Calculated properties

Task: estimate the r2SCAN meta-GGA result for a neutral Ca-on-Mg antisite in BaCaMgTe3 (space group Cmcm) (36-atom cell, from the pure elements).
Answer: formation enthalpy -0.66 eV

Task: estimate the optPBE-vdW result for a neutral vacant Ti site (site 1 of 2) in Ti₅TaIr₂ (space group P4̄m2) (vs. pure elements, 32 atoms/cell) (remark: doubtful: it includes the strain energy of another functional's geometry).
Answer: formation enthalpy 2.36 eV

Task: estimate the LAK result for a neutral vacant Mg site (site 2 of 2) in Mg₂ZrSnO₆ (space group R3) (vs. pure elements, 40 atoms/cell) (remark: doubtful: it includes the strain energy of another functional's geometry).
Answer: formation enthalpy 9.14 eV

Q: What does vdW-DF-C09 give for neutral O at an interstitial site in Fe₂Co₂PtNi₃ (space group Pmm2) (vs. pure elements, 32 atoms/cell) (remark: doubtful: it includes the strain energy of another functional's geometry)?
A: The formation enthalpy is -0.97 eV.

Task: estimate the DFT (PBEsol) result for neutral antisite Ti on the Ge sublattice in Ti₅Ge₂Si (space group Fmmm) (vs. pure elements, 32 atoms/cell).
Answer: formation enthalpy 2.32 eV

Task: estimate the PET-MAD-S 1.6 (machine-learned potential) result for a neutral vacant Ga site in RaGaAs (space group P3m1) (vs. pure elements, 27 atoms/cell).
Answer: formation enthalpy -0.18 eV

Task: estimate the HSE06+D3(BJ) result for neutral Xe at an interstitial site in Ga₂AlTe₃ (space group C2/m) (vs. pure elements, 36 atoms/cell) (remark: doubtful: it includes the strain energy of another functional's geometry).
Answer: formation enthalpy 3.22 eV

Task: estimate the HSE06 hybrid DFT result for a neutral vacant Hf site (site 2 of 3) in Hf₅NbRu₆ (space group Immm) (vs. pure elements, 24 atoms/cell) (remark: doubtful: it includes the strain energy of another functional's geometry).
Answer: formation enthalpy 3.58 eV

Task: estimate the mBEEF result for a neutral vacant Se site (site 1 of 4) in KLaGeSe₄ (space group P2₁) (vs. pure elements, 28 atoms/cell) (remark: doubtful: it includes the strain energy of another functional's geometry).
Answer: formation enthalpy 1.55 eV

Q: What does r2SCAN meta-GGA give for a neutral H interstitial in YbAgO2 (space group R-3m) (28-atom cell, from the pure elements) (remark: doubtful)?
A: The formation enthalpy is -0.59 eV.

Task: estimate the PET-OMAD-S (machine-learned potential) result for neutral Li at an interstitial site in GaB₄P₅ (space group R3m) (vs. pure elements, 30 atoms/cell).
Answer: formation enthalpy 0.48 eV

Task: estimate the TM result for a neutral vacant Zr site in ZrNbO₄ (space group C2/m) (vs. pure elements, 36 atoms/cell) (remark: doubtful: it includes the strain energy of another functional's geometry).
Answer: formation enthalpy 3.38 eV

Task: estimate the r²SCAN+SOC result for a neutral S vacancy (site 6 of 7) in MgZn7S7Te (space group P1) (32-atom cell, from the pure elements) (remark: doubtful: it includes the strain energy of another functional's geometry).
Answer: formation enthalpy 4.16 eV

Task: estimate the r2SCAN meta-GGA result for neutral antisite Fe on the Ni sublattice (next to 2 Fe, 2 Ga and 8 Ni) in FeNi₆Ga (space group P4/mmm) (vs. pure elements, 32 atoms/cell).
Answer: formation enthalpy 0.31 eV

Task: estimate the mBEEF result for a neutral vacant Al site (site 3 of 6) in Al₂AsSb (space group Pm) (vs. pure elements, 24 atoms/cell) (remark: doubtful).
Answer: formation enthalpy 3.12 eV

Task: estimate the DFT (PBEsol) result for neutral antisite Mg on the Ni sublattice in MgScNi₄ (space group F4̄3m) (vs. pure elements, 24 atoms/cell).
Answer: formation enthalpy 1.18 eV